Calculated properties

According to Boltzmann equation in r²SCAN, with In's mass set to 230, GaInO4Zn (R3m) (temperature: 300, mass of: In, mass: 230.0) has a relative coherence contribution to the lattice thermal conductivity at 300 K (BTE, r2SCAN, one element's mass changed) of 1.15 %, a Γ_4ph/Γ_total of heat-carrying phonons at 300 K (r2SCAN, BTE, mass of one element changed) of 5.9 %, a Λ_50 at 300 K (phonon BTE, r2SCAN, mass of one element changed) of 143.1 nm, an a-axis lattice thermal conductivity κ_lat at 300 K with mass substitution on one element (r2SCAN, phonon BTE) of 21.44 W m-1 K-1, a κ_L along b at 300 K (r2SCAN, phonon BTE, modified mass for one element) of 21.44 W m-1 K-1 and a r²SCAN Boltzmann transport lattice thermal conductivity κ_lat along c at 300 K with an artificial mass for one element of 15.68 W m-1 K-1.
According to Boltzmann equation in r²SCAN, with K's mass set to 9.8, BeF6KY (P21/m) (temperature: 300, mass of: K, mass: 9.8) has a relative coherence contribution to the lattice thermal conductivity at 300 K (BTE, r2SCAN, one element's mass changed) of 38.04 %, a Γ_4ph/Γ_total of heat-carrying phonons at 300 K (r2SCAN, BTE, mass of one element changed) of 29.7 %, a Λ_50 at 300 K (phonon BTE, r2SCAN, mass of one element changed) of 2.4 nm, an a-axis lattice thermal conductivity κ_lat at 300 K with mass substitution on one element (r2SCAN, phonon BTE) of 1.35 W m-1 K-1, a κ_L along b at 300 K (r2SCAN, phonon BTE, modified mass for one element) of 1.73 W m-1 K-1 and a r²SCAN Boltzmann transport lattice thermal conductivity κ_lat along c at 300 K with an artificial mass for one element of 1.10 W m-1 K-1.
At the Boltzmann equation in r²SCAN, with Al's mass set to 69.7 level, hexagonal Al2BaO4 (P63) (temperature: 300, mass of: Al, mass: 69.7) shows a relative coherence contribution to the lattice thermal conductivity at 300 K (BTE, r2SCAN, one element's mass changed) of 69.24 %, a Γ_4ph/Γ_total of heat-carrying phonons at 300 K (r2SCAN, BTE, mass of one element changed) of 23.6 %, a Λ_50 at 300 K (phonon BTE, r2SCAN, mass of one element changed) of 0.9 nm, an a-axis lattice thermal conductivity κ_lat at 300 K with mass substitution on one element (r2SCAN, phonon BTE) of 0.92 W m-1 K-1, a κ_L along b at 300 K (r2SCAN, phonon BTE, modified mass for one element) of 0.92 W m-1 K-1 and a r²SCAN Boltzmann transport lattice thermal conductivity κ_lat along c at 300 K with an artificial mass for one element of 1.69 W m-1 K-1.
At the Boltzmann equation in r²SCAN, with Pd's mass set to 58.7 level, CuPdS3Sb (P212121) (temperature: 300, mass of: Pd, mass: 58.7) shows a relative coherence contribution to the lattice thermal conductivity at 300 K (BTE, r2SCAN, one element's mass changed) of 4.86 %, a Γ_4ph/Γ_total of heat-carrying phonons at 300 K (r2SCAN, BTE, mass of one element changed) of 7.2 %, a Λ_50 at 300 K (phonon BTE, r2SCAN, mass of one element changed) of 74.6 nm, an a-axis lattice thermal conductivity κ_lat at 300 K with mass substitution on one element (r2SCAN, phonon BTE) of 2.70 W m-1 K-1, a κ_L along b at 300 K (r2SCAN, phonon BTE, modified mass for one element) of 4.34 W m-1 K-1 and a r²SCAN Boltzmann transport lattice thermal conductivity κ_lat along c at 300 K with an artificial mass for one element of 2.55 W m-1 K-1.
At the Boltzmann equation in r²SCAN, with Hg's mass set to 118.7 level, HgB4O7 (Pmn21) (temperature: 300, mass of: Hg, mass: 118.7) shows a relative coherence contribution to the lattice thermal conductivity at 300 K (BTE, r2SCAN, one element's mass changed) of 7.33 %, a Γ_4ph/Γ_total of heat-carrying phonons at 300 K (r2SCAN, BTE, mass of one element changed) of 7.6 %, a Λ_50 at 300 K (phonon BTE, r2SCAN, mass of one element changed) of 6.2 nm, an a-axis lattice thermal conductivity κ_lat at 300 K with mass substitution on one element (r2SCAN, phonon BTE) of 3.91 W m-1 K-1, a κ_L along b at 300 K (r2SCAN, phonon BTE, modified mass for one element) of 8.27 W m-1 K-1 and a r²SCAN Boltzmann transport lattice thermal conductivity κ_lat along c at 300 K with an artificial mass for one element of 7.27 W m-1 K-1.
At the Boltzmann equation in r²SCAN, with Ag's mass set to 197 level, Ca2LaAgF8 (I4/mmm) (temperature: 300, mass of: Ag, mass: 197.0) shows a relative coherence contribution to the lattice thermal conductivity at 300 K (BTE, r2SCAN, one element's mass changed) of 19.00 %, a Γ_4ph/Γ_total of heat-carrying phonons at 300 K (r2SCAN, BTE, mass of one element changed) of 12.0 %, a Λ_50 at 300 K (phonon BTE, r2SCAN, mass of one element changed) of 14.7 nm, an a-axis lattice thermal conductivity κ_lat at 300 K with mass substitution on one element (r2SCAN, phonon BTE) of 2.47 W m-1 K-1, a κ_L along b at 300 K (r2SCAN, phonon BTE, modified mass for one element) of 2.47 W m-1 K-1 and a r²SCAN Boltzmann transport lattice thermal conductivity κ_lat along c at 300 K with an artificial mass for one element of 2.35 W m-1 K-1.
According to Boltzmann equation in r²SCAN, with Mg's mass set to 65.4, chalcopyrite As2MgSi (I-42d) (temperature: 300, mass of: Mg, mass: 65.4) has a relative coherence contribution to the lattice thermal conductivity at 300 K (BTE, r2SCAN, one element's mass changed) of 1.00 %, a Γ_4ph/Γ_total of heat-carrying phonons at 300 K (r2SCAN, BTE, mass of one element changed) of 8.0 %, a Λ_50 at 300 K (phonon BTE, r2SCAN, mass of one element changed) of 190.1 nm, an a-axis lattice thermal conductivity κ_lat at 300 K with mass substitution on one element (r2SCAN, phonon BTE) of 13.60 W m-1 K-1, a κ_L along b at 300 K (r2SCAN, phonon BTE, modified mass for one element) of 13.60 W m-1 K-1 and a r²SCAN Boltzmann transport lattice thermal conductivity κ_lat along c at 300 K with an artificial mass for one element of 12.40 W m-1 K-1.
According to Boltzmann equation in r²SCAN, with Zn's mass set to 24.3, O6SbScZn2 (R3) (temperature: 300, mass of: Zn, mass: 24.3) has a relative coherence contribution to the lattice thermal conductivity at 300 K (BTE, r2SCAN, one element's mass changed) of 9.15 %, a Γ_4ph/Γ_total of heat-carrying phonons at 300 K (r2SCAN, BTE, mass of one element changed) of 12.9 %, a Λ_50 at 300 K (phonon BTE, r2SCAN, mass of one element changed) of 36.1 nm, an a-axis lattice thermal conductivity κ_lat at 300 K with mass substitution on one element (r2SCAN, phonon BTE) of 6.09 W m-1 K-1, a κ_L along b at 300 K (r2SCAN, phonon BTE, modified mass for one element) of 6.09 W m-1 K-1 and a r²SCAN Boltzmann transport lattice thermal conductivity κ_lat along c at 300 K with an artificial mass for one element of 5.67 W m-1 K-1.
At the Boltzmann equation in r²SCAN+rVV10, with Hg's mass set to 65.4 level, ordered Hg0.25Zn0.75Te (I-42m) (temperature: 300, mass of: Hg, mass: 65.4) shows a relative coherence contribution to the lattice thermal conductivity at 300 K (BTE, r2SCAN, one element's mass changed) of 2.19 %, a Γ_4ph/Γ_total of heat-carrying phonons at 300 K (r2SCAN, BTE, mass of one element changed) of 30.8 %, a Λ_50 at 300 K (phonon BTE, r2SCAN, mass of one element changed) of 134.2 nm, an a-axis lattice thermal conductivity κ_lat at 300 K with mass substitution on one element (r2SCAN, phonon BTE) of 6.05 W m-1 K-1, a κ_L along b at 300 K (r2SCAN, phonon BTE, modified mass for one element) of 6.05 W m-1 K-1 and a r²SCAN Boltzmann transport lattice thermal conductivity κ_lat along c at 300 K with an artificial mass for one element of 5.28 W m-1 K-1.
According to Boltzmann equation in r²SCAN+rVV10, with Se's mass set to 300, NiAs-type MgSe (temperature: 300, mass of: Se, mass: 300.0) has a relative coherence contribution to the lattice thermal conductivity at 300 K (BTE, r2SCAN, one element's mass changed) of 2.20 %, a Γ_4ph/Γ_total of heat-carrying phonons at 300 K (r2SCAN, BTE, mass of one element changed) of 10.7 %, a Λ_50 at 300 K (phonon BTE, r2SCAN, mass of one element changed) of 22.6 nm, an a-axis lattice thermal conductivity κ_lat at 300 K with mass substitution on one element (r2SCAN, phonon BTE) of 4.32 W m-1 K-1, a κ_L along b at 300 K (r2SCAN, phonon BTE, modified mass for one element) of 4.32 W m-1 K-1 and a r²SCAN Boltzmann transport lattice thermal conductivity κ_lat along c at 300 K with an artificial mass for one element of 5.61 W m-1 K-1.
At the Boltzmann equation in r²SCAN+rVV10, with Hg's mass set to 112.4 level, AlCuHg2Te4 (I-4) (temperature: 300, mass of: Hg, mass: 112.4) shows a relative coherence contribution to the lattice thermal conductivity at 300 K (BTE, r2SCAN, one element's mass changed) of 5.38 %, a Γ_4ph/Γ_total of heat-carrying phonons at 300 K (r2SCAN, BTE, mass of one element changed) of 28.4 %, a Λ_50 at 300 K (phonon BTE, r2SCAN, mass of one element changed) of 73.8 nm, an a-axis lattice thermal conductivity κ_lat at 300 K with mass substitution on one element (r2SCAN, phonon BTE) of 1.66 W m-1 K-1, a κ_L along b at 300 K (r2SCAN, phonon BTE, modified mass for one element) of 1.66 W m-1 K-1 and a r²SCAN Boltzmann transport lattice thermal conductivity κ_lat along c at 300 K with an artificial mass for one element of 1.62 W m-1 K-1.
According to Boltzmann equation in r²SCAN, with Li's mass set to 107.9, chalcopyrite AlLiTe2 (temperature: 300, mass of: Li, mass: 107.9) has a relative coherence contribution to the lattice thermal conductivity at 300 K (BTE, r2SCAN, one element's mass changed) of 3.00 %, a Γ_4ph/Γ_total of heat-carrying phonons at 300 K (r2SCAN, BTE, mass of one element changed) of 13.0 %, a Λ_50 at 300 K (phonon BTE, r2SCAN, mass of one element changed) of 110.7 nm, an a-axis lattice thermal conductivity κ_lat at 300 K with mass substitution on one element (r2SCAN, phonon BTE) of 2.67 W m-1 K-1, a κ_L along b at 300 K (r2SCAN, phonon BTE, modified mass for one element) of 2.67 W m-1 K-1 and a r²SCAN Boltzmann transport lattice thermal conductivity κ_lat along c at 300 K with an artificial mass for one element of 3.05 W m-1 K-1.
According to Boltzmann equation in r²SCAN+rVV10, with Sb's mass set to 209, hexagonal antiperovskite Ba3SbN (P63/mmc) (temperature: 300, mass of: Sb, mass: 209.0) has a relative coherence contribution to the lattice thermal conductivity at 300 K (BTE, r2SCAN, one element's mass changed) of 9.05 %, a Γ_4ph/Γ_total of heat-carrying phonons at 300 K (r2SCAN, BTE, mass of one element changed) of 16.9 %, a Λ_50 at 300 K (phonon BTE, r2SCAN, mass of one element changed) of 6.1 nm, an a-axis lattice thermal conductivity κ_lat at 300 K with mass substitution on one element (r2SCAN, phonon BTE) of 0.80 W m-1 K-1, a κ_L along b at 300 K (r2SCAN, phonon BTE, modified mass for one element) of 0.80 W m-1 K-1 and a r²SCAN Boltzmann transport lattice thermal conductivity κ_lat along c at 300 K with an artificial mass for one element of 2.55 W m-1 K-1.
According to Boltzmann equation in r²SCAN+rVV10, with Zn's mass set to 112.4, CuZn2GaTe4 (I-42m) (temperature: 300, mass of: Zn, mass: 112.4) has a relative coherence contribution to the lattice thermal conductivity at 300 K (BTE, r2SCAN, one element's mass changed) of 1.14 %, a Γ_4ph/Γ_total of heat-carrying phonons at 300 K (r2SCAN, BTE, mass of one element changed) of 14.7 %, a Λ_50 at 300 K (phonon BTE, r2SCAN, mass of one element changed) of 187.0 nm, an a-axis lattice thermal conductivity κ_lat at 300 K with mass substitution on one element (r2SCAN, phonon BTE) of 10.03 W m-1 K-1, a κ_L along b at 300 K (r2SCAN, phonon BTE, modified mass for one element) of 10.03 W m-1 K-1 and a r²SCAN Boltzmann transport lattice thermal conductivity κ_lat along c at 300 K with an artificial mass for one element of 9.39 W m-1 K-1.
At the Boltzmann equation in r²SCAN, with Al's mass set to 69.7 level, grossite (Al4CaO7) (temperature: 300, mass of: Al, mass: 69.7) shows a relative coherence contribution to the lattice thermal conductivity at 300 K (BTE, r2SCAN, one element's mass changed) of 5.90 %, a Γ_4ph/Γ_total of heat-carrying phonons at 300 K (r2SCAN, BTE, mass of one element changed) of 6.1 %, a Λ_50 at 300 K (phonon BTE, r2SCAN, mass of one element changed) of 39.4 nm, an a-axis lattice thermal conductivity κ_lat at 300 K with mass substitution on one element (r2SCAN, phonon BTE) of 7.53 W m-1 K-1, a κ_L along b at 300 K (r2SCAN, phonon BTE, modified mass for one element) of 7.06 W m-1 K-1 and a r²SCAN Boltzmann transport lattice thermal conductivity κ_lat along c at 300 K with an artificial mass for one element of 10.39 W m-1 K-1.
At the Boltzmann equation in r²SCAN, with Te's mass set to 79 level, BaTe3 (P-421m) (temperature: 300, mass of: Te, mass: 79.0) shows a relative coherence contribution to the lattice thermal conductivity at 300 K (BTE, r2SCAN, one element's mass changed) of 12.12 %, a Γ_4ph/Γ_total of heat-carrying phonons at 300 K (r2SCAN, BTE, mass of one element changed) of 8.8 %, a Λ_50 at 300 K (phonon BTE, r2SCAN, mass of one element changed) of 12.4 nm, an a-axis lattice thermal conductivity κ_lat at 300 K with mass substitution on one element (r2SCAN, phonon BTE) of 0.64 W m-1 K-1, a κ_L along b at 300 K (r2SCAN, phonon BTE, modified mass for one element) of 0.64 W m-1 K-1 and a r²SCAN Boltzmann transport lattice thermal conductivity κ_lat along c at 300 K with an artificial mass for one element of 0.79 W m-1 K-1.
According to Boltzmann equation in r²SCAN, with Mg's mass set to 79, Mg3TeSe2 (Cc) (temperature: 300, grain: 20, mass of: Mg, mass: 79.0) has a relative coherence contribution to the lattice thermal conductivity at 300 K (BTE, r2SCAN, one element's mass changed) of 2.15 %, a Γ_4ph/Γ_total of heat-carrying phonons at 300 K (r2SCAN, BTE, mass of one element changed) of 12.4 %, a Λ_50 at 300 K (phonon BTE, r2SCAN, mass of one element changed) of 89.9 nm, an a-axis lattice thermal conductivity κ_lat at 300 K with mass substitution on one element (r2SCAN, phonon BTE) of 7.78 W m-1 K-1, a κ_L along b at 300 K (r2SCAN, phonon BTE, modified mass for one element) of 6.95 W m-1 K-1 and a r²SCAN Boltzmann transport lattice thermal conductivity κ_lat along c at 300 K with an artificial mass for one element of 7.97 W m-1 K-1.
According to Boltzmann equation in r²SCAN, with Sc's mass set to 114.8, O7Sc2Si2 (P21/c) (temperature: 300, grain: 20, mass of: Sc, mass: 114.8) has a relative coherence contribution to the lattice thermal conductivity at 300 K (BTE, r2SCAN, one element's mass changed) of 4.34 %, a Γ_4ph/Γ_total of heat-carrying phonons at 300 K (r2SCAN, BTE, mass of one element changed) of 8.4 %, a Λ_50 at 300 K (phonon BTE, r2SCAN, mass of one element changed) of 54.3 nm, an a-axis lattice thermal conductivity κ_lat at 300 K with mass substitution on one element (r2SCAN, phonon BTE) of 7.26 W m-1 K-1, a κ_L along b at 300 K (r2SCAN, phonon BTE, modified mass for one element) of 6.38 W m-1 K-1 and a r²SCAN Boltzmann transport lattice thermal conductivity κ_lat along c at 300 K with an artificial mass for one element of 7.36 W m-1 K-1.
At the Boltzmann equation in r²SCAN, with Cu's mass set to 28 level, chalcopyrite AlCuTe2 (temperature: 300, mass of: Cu, mass: 28.0) shows a relative coherence contribution to the lattice thermal conductivity at 300 K (BTE, r2SCAN, one element's mass changed) of 1.00 %, a Γ_4ph/Γ_total of heat-carrying phonons at 300 K (r2SCAN, BTE, mass of one element changed) of 22.0 %, a Λ_50 at 300 K (phonon BTE, r2SCAN, mass of one element changed) of 441.4 nm, an a-axis lattice thermal conductivity κ_lat at 300 K with mass substitution on one element (r2SCAN, phonon BTE) of 25.70 W m-1 K-1, a κ_L along b at 300 K (r2SCAN, phonon BTE, modified mass for one element) of 25.70 W m-1 K-1 and a r²SCAN Boltzmann transport lattice thermal conductivity κ_lat along c at 300 K with an artificial mass for one element of 24.46 W m-1 K-1.
At the Boltzmann equation in r²SCAN, with Cu's mass set to 107.9 level, CuGaSSe (I212121) (temperature: 300, mass of: Cu, mass: 107.9) shows a relative coherence contribution to the lattice thermal conductivity at 300 K (BTE, r2SCAN, one element's mass changed) of 2.16 %, a Γ_4ph/Γ_total of heat-carrying phonons at 300 K (r2SCAN, BTE, mass of one element changed) of 11.5 %, a Λ_50 at 300 K (phonon BTE, r2SCAN, mass of one element changed) of 157.1 nm, an a-axis lattice thermal conductivity κ_lat at 300 K with mass substitution on one element (r2SCAN, phonon BTE) of 4.51 W m-1 K-1, a κ_L along b at 300 K (r2SCAN, phonon BTE, modified mass for one element) of 4.64 W m-1 K-1 and a r²SCAN Boltzmann transport lattice thermal conductivity κ_lat along c at 300 K with an artificial mass for one element of 4.72 W m-1 K-1.
According to Boltzmann equation in r²SCAN+rVV10, with Te's mass set to 77.2, As2Ga4GeTe (I-42m) (temperature: 300, mass of: Te, mass: 77.2) has a relative coherence contribution to the lattice thermal conductivity at 300 K (BTE, r2SCAN, one element's mass changed) of 0.84 %, a Γ_4ph/Γ_total of heat-carrying phonons at 300 K (r2SCAN, BTE, mass of one element changed) of 10.0 %, a Λ_50 at 300 K (phonon BTE, r2SCAN, mass of one element changed) of 152.9 nm, an a-axis lattice thermal conductivity κ_lat at 300 K with mass substitution on one element (r2SCAN, phonon BTE) of 19.66 W m-1 K-1, a κ_L along b at 300 K (r2SCAN, phonon BTE, modified mass for one element) of 19.66 W m-1 K-1 and a r²SCAN Boltzmann transport lattice thermal conductivity κ_lat along c at 300 K with an artificial mass for one element of 17.81 W m-1 K-1.
According to Boltzmann equation in r²SCAN, with Zn's mass set to 9, CdZnS2 (P-4m2) (temperature: 300, mass of: Zn, mass: 9.0) has a relative coherence contribution to the lattice thermal conductivity at 300 K (BTE, r2SCAN, one element's mass changed) of 0.58 %, a Γ_4ph/Γ_total of heat-carrying phonons at 300 K (r2SCAN, BTE, mass of one element changed) of 13.6 %, a Λ_50 at 300 K (phonon BTE, r2SCAN, mass of one element changed) of 91.2 nm, an a-axis lattice thermal conductivity κ_lat at 300 K with mass substitution on one element (r2SCAN, phonon BTE) of 13.91 W m-1 K-1, a κ_L along b at 300 K (r2SCAN, phonon BTE, modified mass for one element) of 13.91 W m-1 K-1 and a r²SCAN Boltzmann transport lattice thermal conductivity κ_lat along c at 300 K with an artificial mass for one element of 10.73 W m-1 K-1.
According to Boltzmann equation in r²SCAN, with S's mass set to 127.6, stannite Cu2GeS4Zn (temperature: 300, mass of: S, mass: 127.6) has a relative coherence contribution to the lattice thermal conductivity at 300 K (BTE, r2SCAN, one element's mass changed) of 1.62 %, a Γ_4ph/Γ_total of heat-carrying phonons at 300 K (r2SCAN, BTE, mass of one element changed) of 15.4 %, a Λ_50 at 300 K (phonon BTE, r2SCAN, mass of one element changed) of 99.2 nm, an a-axis lattice thermal conductivity κ_lat at 300 K with mass substitution on one element (r2SCAN, phonon BTE) of 9.31 W m-1 K-1, a κ_L along b at 300 K (r2SCAN, phonon BTE, modified mass for one element) of 9.31 W m-1 K-1 and a r²SCAN Boltzmann transport lattice thermal conductivity κ_lat along c at 300 K with an artificial mass for one element of 7.68 W m-1 K-1.
At the Boltzmann equation in r²SCAN, with Si's mass set to 69.7 level, Cu2CdSiS4 (Pmn21) (temperature: 300, mass of: Si, mass: 69.7) shows a relative coherence contribution to the lattice thermal conductivity at 300 K (BTE, r2SCAN, one element's mass changed) of 3.11 %, a Γ_4ph/Γ_total of heat-carrying phonons at 300 K (r2SCAN, BTE, mass of one element changed) of 14.5 %, a Λ_50 at 300 K (phonon BTE, r2SCAN, mass of one element changed) of 135.8 nm, an a-axis lattice thermal conductivity κ_lat at 300 K with mass substitution on one element (r2SCAN, phonon BTE) of 4.37 W m-1 K-1, a κ_L along b at 300 K (r2SCAN, phonon BTE, modified mass for one element) of 3.50 W m-1 K-1 and a r²SCAN Boltzmann transport lattice thermal conductivity κ_lat along c at 300 K with an artificial mass for one element of 4.57 W m-1 K-1.
At the Boltzmann equation in r²SCAN, with Hf's mass set to 134.9 level, Ca2HfO4 (Pbam) (temperature: 300, mass of: Hf, mass: 134.9) shows a relative coherence contribution to the lattice thermal conductivity at 300 K (BTE, r2SCAN, one element's mass changed) of 4.24 %, a Γ_4ph/Γ_total of heat-carrying phonons at 300 K (r2SCAN, BTE, mass of one element changed) of 5.6 %, a Λ_50 at 300 K (phonon BTE, r2SCAN, mass of one element changed) of 25.5 nm, an a-axis lattice thermal conductivity κ_lat at 300 K with mass substitution on one element (r2SCAN, phonon BTE) of 6.92 W m-1 K-1, a κ_L along b at 300 K (r2SCAN, phonon BTE, modified mass for one element) of 6.50 W m-1 K-1 and a r²SCAN Boltzmann transport lattice thermal conductivity κ_lat along c at 300 K with an artificial mass for one element of 14.71 W m-1 K-1.
At the Boltzmann equation in r²SCAN, with Al's mass set to 69.7 level, CuAu-I In0.5Al0.5As (temperature: 300, mass of: Al, mass: 69.7) shows a relative coherence contribution to the lattice thermal conductivity at 300 K (BTE, r2SCAN, one element's mass changed) of 0.19 %, a Γ_4ph/Γ_total of heat-carrying phonons at 300 K (r2SCAN, BTE, mass of one element changed) of 10.0 %, a Λ_50 at 300 K (phonon BTE, r2SCAN, mass of one element changed) of 202.7 nm, an a-axis lattice thermal conductivity κ_lat at 300 K with mass substitution on one element (r2SCAN, phonon BTE) of 23.69 W m-1 K-1, a κ_L along b at 300 K (r2SCAN, phonon BTE, modified mass for one element) of 23.69 W m-1 K-1 and a r²SCAN Boltzmann transport lattice thermal conductivity κ_lat along c at 300 K with an artificial mass for one element of 19.21 W m-1 K-1.
According to Boltzmann equation in r²SCAN, with Ba's mass set to 40, AlBa2NdO5 (P21) (temperature: 300, mass of: Ba, mass: 40.0) has a relative coherence contribution to the lattice thermal conductivity at 300 K (BTE, r2SCAN, one element's mass changed) of 53.00 %, a Γ_4ph/Γ_total of heat-carrying phonons at 300 K (r2SCAN, BTE, mass of one element changed) of 20.0 %, a Λ_50 at 300 K (phonon BTE, r2SCAN, mass of one element changed) of 1.2 nm, an a-axis lattice thermal conductivity κ_lat at 300 K with mass substitution on one element (r2SCAN, phonon BTE) of 1.16 W m-1 K-1, a κ_L along b at 300 K (r2SCAN, phonon BTE, modified mass for one element) of 1.16 W m-1 K-1 and a r²SCAN Boltzmann transport lattice thermal conductivity κ_lat along c at 300 K with an artificial mass for one element of 1.10 W m-1 K-1.
According to Boltzmann equation in r²SCAN+rVV10, with Te's mass set to 32, Cu2GaInTe4 (I-4) (temperature: 300, mass of: Te, mass: 32.0) has a relative coherence contribution to the lattice thermal conductivity at 300 K (BTE, r2SCAN, one element's mass changed) of 0.79 %, a Γ_4ph/Γ_total of heat-carrying phonons at 300 K (r2SCAN, BTE, mass of one element changed) of 21.0 %, a Λ_50 at 300 K (phonon BTE, r2SCAN, mass of one element changed) of 233.7 nm, an a-axis lattice thermal conductivity κ_lat at 300 K with mass substitution on one element (r2SCAN, phonon BTE) of 11.71 W m-1 K-1, a κ_L along b at 300 K (r2SCAN, phonon BTE, modified mass for one element) of 11.71 W m-1 K-1 and a r²SCAN Boltzmann transport lattice thermal conductivity κ_lat along c at 300 K with an artificial mass for one element of 10.99 W m-1 K-1.
According to Boltzmann equation in r²SCAN, with Mg's mass set to 200.6, Cu2MgS3SeSi (Cm) (temperature: 300, mass of: Mg, mass: 200.6) has a relative coherence contribution to the lattice thermal conductivity at 300 K (BTE, r2SCAN, one element's mass changed) of 1.80 %, a Γ_4ph/Γ_total of heat-carrying phonons at 300 K (r2SCAN, BTE, mass of one element changed) of 13.1 %, a Λ_50 at 300 K (phonon BTE, r2SCAN, mass of one element changed) of 174.7 nm, an a-axis lattice thermal conductivity κ_lat at 300 K with mass substitution on one element (r2SCAN, phonon BTE) of 4.95 W m-1 K-1, a κ_L along b at 300 K (r2SCAN, phonon BTE, modified mass for one element) of 4.88 W m-1 K-1 and a r²SCAN Boltzmann transport lattice thermal conductivity κ_lat along c at 300 K with an artificial mass for one element of 4.29 W m-1 K-1.
At the Boltzmann equation in r²SCAN+rVV10, with Rb's mass set to 132.9 level, As2Rb2Sn (Ibam) (temperature: 300, mass of: Rb, mass: 132.9) shows a relative coherence contribution to the lattice thermal conductivity at 300 K (BTE, r2SCAN, one element's mass changed) of 11.13 %, a Γ_4ph/Γ_total of heat-carrying phonons at 300 K (r2SCAN, BTE, mass of one element changed) of 15.0 %, a Λ_50 at 300 K (phonon BTE, r2SCAN, mass of one element changed) of 6.4 nm, an a-axis lattice thermal conductivity κ_lat at 300 K with mass substitution on one element (r2SCAN, phonon BTE) of 0.58 W m-1 K-1, a κ_L along b at 300 K (r2SCAN, phonon BTE, modified mass for one element) of 0.46 W m-1 K-1 and a r²SCAN Boltzmann transport lattice thermal conductivity κ_lat along c at 300 K with an artificial mass for one element of 1.34 W m-1 K-1.
According to Boltzmann equation in r²SCAN, with Se's mass set to 127.6, AlCuSe4Zn2 (I-42m) (temperature: 300, mass of: Se, mass: 127.6) has a relative coherence contribution to the lattice thermal conductivity at 300 K (BTE, r2SCAN, one element's mass changed) of 1.04 %, a Γ_4ph/Γ_total of heat-carrying phonons at 300 K (r2SCAN, BTE, mass of one element changed) of 16.3 %, a Λ_50 at 300 K (phonon BTE, r2SCAN, mass of one element changed) of 172.5 nm, an a-axis lattice thermal conductivity κ_lat at 300 K with mass substitution on one element (r2SCAN, phonon BTE) of 10.08 W m-1 K-1, a κ_L along b at 300 K (r2SCAN, phonon BTE, modified mass for one element) of 10.08 W m-1 K-1 and a r²SCAN Boltzmann transport lattice thermal conductivity κ_lat along c at 300 K with an artificial mass for one element of 10.79 W m-1 K-1.
At the Boltzmann equation in r²SCAN, with Pd's mass set to 24.3 level, F6MgPd (R-3) (temperature: 300, mass of: Pd, mass: 24.3) shows a relative coherence contribution to the lattice thermal conductivity at 300 K (BTE, r2SCAN, one element's mass changed) of 3.90 %, a Γ_4ph/Γ_total of heat-carrying phonons at 300 K (r2SCAN, BTE, mass of one element changed) of 8.7 %, a Λ_50 at 300 K (phonon BTE, r2SCAN, mass of one element changed) of 33.9 nm, an a-axis lattice thermal conductivity κ_lat at 300 K with mass substitution on one element (r2SCAN, phonon BTE) of 8.10 W m-1 K-1, a κ_L along b at 300 K (r2SCAN, phonon BTE, modified mass for one element) of 8.10 W m-1 K-1 and a r²SCAN Boltzmann transport lattice thermal conductivity κ_lat along c at 300 K with an artificial mass for one element of 12.02 W m-1 K-1.